Calculated properties

glassy InGaZnO4, In atom (with a share of the trapped electrons; neighbours O at 2.10, 2.14, 2.17 and 2.38 Å; nearest metal In at 2.80 Å; 2.7 Å from the defect) at interstitial H (charge -1; as a hydroxyl; nearest metals Zn at 2.2 Å, Ga at 2.4 Å, Ga at 2.6 Å, In at 2.7 Å and Ga at 3.1 Å) by HSE06 ΔSCF on r2SCAN geometries (remark: not checked against measurements; a learned potential made the glass; the structure isn't a minimum in HSE06; metals trap two of the electrons, and in HSE06 such forms are almost never as stable as charge +1; includes a lasting rearrangement of the glass; without the cell's charged background, about 0.2 eV higher per unit of positive charge) => In 3d XPS binding energy shift vs. the mean over In atoms in the defect-free film -0.43 eV